Calculated properties

amorphous Se65As19Ge16 / r2SCAN with HSE06's shift (remark: a learned potential made the glass) / n (λ = 1550 nm) 2.548
amorphous Ge29As12Te59 / r2SCAN (remark: a learned potential made the glass) / static dielectric constant 24.800
amorphous Te54As24In16Ge6 / r2SCAN with HSE06's shift (remark: a learned potential made the glass; this method failed a lab check: Tauc gap, between like materials) / calculated optical gap E_opt from Tauc extrapolation 0.831 eV
amorphous Sb53Se47 / r2SCAN+rVV10 (remark: a learned potential made the glass) / density 5.52 g cm⁻³
amorphous In0.1429Ga0.1429Zn0.1429O0.5714, platinum atom occupying an indium site / HSE06 (remark: this method failed its lab check; a learned potential made the glass; often metastable) / σ of ε(-1/-2) − E_VBM over sites 0.32 eV / σ of ε(-1/-3) − E_VBM over sites 0.44 eV
amorphous Si0.75La0.25O0.46N0.94 / r2SCAN+rVV10 (remark: a learned potential made the glass) / mean Born charge of La 4.02 e / mean Born charge of N -2.53 e / mean Born charge of O -2.20 e / mean Born charge of Si 3.18 e
amorphous ZrO2-SiO2-HfO2 (35 mol% SiO2 and 11 mol% HfO2, balance ZrO2) / r2SCAN+rVV10 (remark: a learned potential made the glass; this method failed its lab check; its conductivities tend to be low) / Allen–Feldman (AF) thermal conductivity at room temperature 0.832 W/m-K / heat diffusivity at room temperature 0.363 mm²/s
amorphous W35Ni25P25B15 / r2SCAN (remark: a learned potential made the glass) / Kubo-Greenwood resistivity at room temperature 220 μΩ-cm